Simulation summary

(101)-oriented α-cristobalite SiO2 with a single-silanol surface concentration of 4.9 × 10¹⁴ cm⁻², C atom (in C12H31AlN3; bonded to 2 H, N and C; C-N 1.51 Å, C-C 1.51 Å; one of 2 alike) of reacted Al(NEt2)3 (turned into C12H31AlN3 (with H from the slab, on O)), coverage 0.61 per nm² | PBEsol ΔSCF on r2SCAN+rVV10 geometries (remark: not checked against measurements; other products may be lower) | core-level C 1s binding-energy shift (relative to C bonded to 2 H, N and C in gaseous Al(NEt2)3): 0.71 eV